Calculated properties

* trigonal Sn<sub>4</sub>Ge<sub>7</sub>Si (space group P3m1, No. 156): BLYP formation energy from the elements 0.11 eV/atom
* BaB2HfO6 (space group R-3c): SevenNet-l3i5 (machine-learned potential) elastic constant C<sub>44</sub> 19.26 GPa, Poisson's ratio ν<sub>H</sub> in the Hill approximation 0.323, aggregate compressional wave velocity V<sub>P</sub> 5.074 km/s, isotropic aggregate V<sub>S</sub> 2.595 km/s, θ<sub>D</sub>^el 364.1 K
* cubic MgO<sub>2</sub> (space group Pa-3, No. 205): PBEsol+D3(BJ) ε(0) 6.4
* chalcopyrite AgGaSe2 (space group I-42d): r2SCAN+D3(BJ) formation energy from the elements -0.52 eV/atom [lab value: formation enthalpy -239.4 kJ/mol (298 K, EMF)]
* tetragonal CaSnTe<sub>2</sub> (space group P4/mmm, No. 123), (001) biaxial strain, ε = -4.5%: r2SCAN meta-GGA strain along the (001) plane normal 0.965 %
* tetragonal YZrZnCd (space group I4/mmm, No. 139): r2SCAN meta-GGA min. optical phonon freq. at Γ (imag. as negative) 63.07 cm-1
* Pd4Au (space group Immm), +1.5% biaxial strain in the (010) plane, other dimensions held: HSE06 hybrid DFT mean density of states in a window of roughly ±0.2 eV centred on E<sub>F</sub> 0.951 states/eV per atom
* tetragonal Au<sub>2</sub>Cu<sub>3</sub> (space group I4/mmm, No. 139): DFT (PBEsol) min. optical phonon freq. at Γ (imag. as negative) 83.47 cm-1
* tetragonal ordered Ga<sub>0.5</sub>Al<sub>0.5</sub>N (space group P4/mmm, No. 123), +3% uniaxial deformation along [100]: r2SCAN meta-GGA directionally averaged lattice thermal conductivity κ<sub>L</sub> at 300 K 19.31 W/(m K), κ<sub>L</sub> (⊥ c, 300 K) 19.26 W/(m K), κ<sub>ph</sub> ∥ c at 300 K 19.40 W/(m K), mean κ<sub>lat</sub> of the monoisotopic crystal at T = 300 K 19.42 W/(m K)
* ZrTaMo2 (space group Fm-3m): DFT (PBEsol) volume per atom 17.1 Å³ per atom
* rhombohedral ordered AlP<sub>0.25</sub>As<sub>0.5</sub>Sb<sub>0.25</sub> (space group R3m, No. 160), under 1.5 GPa pressure: r2SCAN meta-GGA volume per atom 23.3 Å³ per atom
* InGaAlPTe3 (space group Cm): r2SCAN meta-GGA (remark: doubtful) conduction-band effective mass 0.17 m_0